WC run on Pd4GaAl3 [R3], neutral N interstitial, 32-atom cell, from the pure elements (remark: doubtful: it includes the strain energy of another functional's geometry) finished: formation energy E_f = 1.56 eV
DFT (r2SCAN) run on CrPdP [P-62m], (10-10) surface, 21.9 Å film finished: γ_surf = 1.36 J/m2